Simulation summary

[r2SCAN] ScInN2 in Amm2: lowest optical phonon at the zone centre (negative if imaginary) = 125.8 cm⁻¹, mean lattice thermal conductivity at 300 K = 12.85 W/(m K), mean lattice thermal conductivity at 300 K with a single isotope of each element = 12.86 W/(m K)
[TASK] ordered Ba0.5Sr0.5Cl2 in P4/mmm, 1 + 1 superlattice (remark: doubtful): hole mass (harmonic mean over directions) = 1.282 m_e
[LDA (VWN)] CdLu3N in Pm-3m: density of states within about 0.2 eV of the Fermi level = 0.816 states/eV per atom
[PBEsol] Sr2CaBN3 in P4/mmm: lowest optical phonon at the zone centre (negative if imaginary) = 18.56 cm⁻¹
[r2SCAN] AcRhH6 in R-3m, -2% biaxial strain in the (0001) plane: volume = 9.9 Å³ per atom
[DD-RSH-CAM] ordered Cs1.5Rb0.5CuP in Pm, -1.2% biaxial strain in the (100) plane: theoretical band gap = 2.02 eV
[PBE0] KLaO2 in P63/mmc: lowest optical phonon at the zone centre (negative if imaginary) = 34.58 cm⁻¹
[HSE06] NiIn2 in Fm-3m: elastic constant C44 = 34.33 GPa, Poisson's ratio (Hill average) = 0.313, longitudinal speed of sound in a polycrystal = 4.152 km/s, transverse speed of sound in a polycrystal = 2.166 km/s, elastic Debye temperature = 267.9 K
[PET-MAD-S 1.6+D3(BJ) (machine-learned potential)] Zn2GeSeS3 in Cm: volume = 21.6 Å³ per atom
[PBEsol] NbRh2Zn in I4/mmm: phonon-limited resistivity at 300 K = 13.1 μΩ cm
[r2SCAN] ZrCrAu8 in P4/m, on the lattice of ZrTiAu8 (remark: without LO-TO splitting): highest zone-center phonon = 179 cm⁻¹
[optPBE-vdW] CsSrBiBr6 in P312: formation energy = -1.75 eV per atom